Co2NiPd6 [Fmmm, orthorhombic] by HSE06 (remark: doubtful: the cells may be in different spin or electronic states, so their differences needn't come from the stated change) → net spin moment 0.80 μ_B/atom
FeMnNi3Pd2Pt [Pm, monoclinic] by HISS (remark: doubtful: the cell isn't fully relaxed) → net spin moment 1.43 μ_B/atom